* a-InZnO (In:Zn = 1:3), Zn atom (bonded to 4 O; 2.83 Å from the defect) at an O vacancy with one H 2.5 Å away (charge -1; as H on metal; the missing O was bonded to 1 In and 3 Zn; the metals nearest to the vacant site are Zn at 1.5 Å, Zn at 1.7 Å, In at 2.1 Å, Zn at 2.1 Å and Zn at 3.1 Å): r2SCAN (remark: not checked against measurements; a learned potential made the glass; it may ionize in a larger cell; metals trap two of the electrons, and in HSE06 such forms are almost never as stable as charge +1; without the cell's charged background, about 0.2 eV higher per unit of positive charge; with the core hole its sign may differ) initial-state Zn 1s binding-energy shift (relative to its element's mean in the defect-free film) -0.20 eV, initial-state Zn 1s binding-energy shift (relative to the same atom without the defect) -0.39 eV
* α-cristobalite SiO2(101) with 4.9 Q³ silanols/nm², C atom (bonded to 3 H and C; 2.6 Å above the adsorbate-free surface's top heavy atom) of intact adsorbed AlEt2Cl, θ = 0.61 nm⁻²: PBEsol ΔSCF on r²SCAN+rVV10 geometries (remark: its lab check passed, but had no case like this) core-level C 1s binding energy (from the vacuum level of the adsorbate-free surface, calibrated to one measured line) 289.57 eV
* splitting of surface-bound SiH3CH3 into surface-bound SiH2CH3 and H on the Ni/Si-terminated (111) face of NiSi already carrying 1.7 CH2CHCH2 adsorbates per square nanometer, surface cell area 1.16 nm²: optB88-vdW//rev-vdW-DF2 (remark: the same calculation in rev-vdW-DF2 missed its lab check on clean surfaces' barriers) activation barrier from the adsorbed reactant 0.15 eV, reverse activation barrier from the separately adsorbed products 1.34 eV, energy of the transition state relative to the gas-phase reactant -0.26 eV, energy of the transition state less that on the clean surface, both relative to the gas -0.13 eV
* a-InGaZnO (In:Ga:Zn = 1:3:6), O atom (neighbours Zn at 1.86 Å (which has 4 O), Zn at 1.87 Å (4 O), Zn at 1.93 Å (4 O)), no defects, quench #8, broadening = 1 eV, energy calibrated to expt. ZnO peak: r²SCAN with a full core hole (remark: such values missed their lab check; a learned potential made the glass) onset of the O K-edge absorption (where the cross-section reaches 0.25 Mb) 531.84 eV, centroid of the O K-edge absorption (over 528 to 548 eV) 538.75 eV, peak energy of the O K-edge absorption (1st of 3 peaks) 534.8 eV, peak energy of the O K-edge absorption (2nd of 3 peaks) 536.9 eV, peak energy of the O K-edge absorption (3rd of 3 peaks) 543.1 eV
* antipolar orthorhombic Pbca ZrO2 with cation fractions of 6.25% lanthanum and 3.12% molybdenum, unstressed, disorder represented by a single Zr29La2MoO64 quasirandom cell: r²SCAN+rVV10 volume per cation site 34.27 Å³
* Cl at the (21-31) twin boundary in hcp Ru, one solute atom per 0.93 nm²: RPBE (remark: only its sign in r2SCAN was checked against measurements) Rice-Wang change in the work of separation per solute atom (negative if embrittling) (solute at its most stable site on either fracture surface) -4.14 eV
* (0001) surface of AlN with three fluorine atoms for every four outermost aluminum atoms, surface F atom (bonded to Al; 0.1 Å below the adsorbate-free surface's top heavy atom; F-Al 1.67 Å; one of 2 alike) beside intact adsorbed aniline, θ = 1.00 nm⁻²: r²SCAN on r²SCAN+rVV10 geometries (remark: the slab has an unscreened polarization field; a bond of the surface opens) Bader charge of F (ground state) -0.85 e, Bader charge of F (with the core hole, counting its charge) -0.02 e
* reaction cyclo[CCCHCHCHCH]* → CCHCHCHCHC* on Si/Ti-terminated C54-TiSi2(131) (axes a < b < c): rev-vdW-DF2 (remark: a much lower path may exist) C-C distance in the transition state (breaking bond) 2.00 Å, magnitude of the transition state's imaginary frequency (rigid slab) 301 cm-1, net Bader charge on the adsorbate in the transition state -2.17 e, zero-point correction to the forward barrier -0.14 eV
* otherwise Cl-covered Si(001)-2×1, reaction PH2C(CH3)3(g) → PH2* + C(CH3)3* (dissociative adsorption) at the two atoms of one dimer (bare Si and bare Si), 2.36 nm² cell: r²SCAN+rVV10 length of the new P-Si bond in the product 2.27 Å, length of the new C-Si bond in the product 1.93 Å
* the reaction Al(N(CH3)2)2(MeCp)* → Al(N(CH3)2)(MeCp)* + N(CH3)2* on Al-terminated D023-ZrAl3(110): harmonic transition-state theory on optB88-vdW//rev-vdW-DF2 (remark: the same calculation in rev-vdW-DF2 missed its lab check on barriers) log10 of the forward rate constant in s⁻¹ (200 °C) 7.9, log10 of the forward rate constant in s⁻¹ (300 °C) 8.9, log10 of the forward rate constant in s⁻¹ (400 °C) 9.5, log10 of the backward rate constant in s⁻¹ (300 °C, per site at unit coverages) 2.7, log10 of the reaction probability per collision from the gas (300 °C) 0.0
* MgZn3Se4 (space group P-43m), interstitial Ni, an ordered alloy: DD-RSH-CAM (remark: a lower state may be missing; a further charge may be stable; this method missed its lab check) highest stable charge 2 e, lowest stable charge 0.00 e
* gaseous AsMe2(tBu), name: (tert-butyl)dimethylarsine: ωB97M-V//ωB97X-D3(BJ) As 4p share of the orbital emptied by vertical ionization 61 %, C 2p share of the orbital emptied by vertical ionization 18 %, As 4s share of the orbital emptied by vertical ionization 11 %, H 1s share of the orbital emptied by vertical ionization 8 %, root-mean-square radius of the orbital emptied by vertical ionization 1.8 Å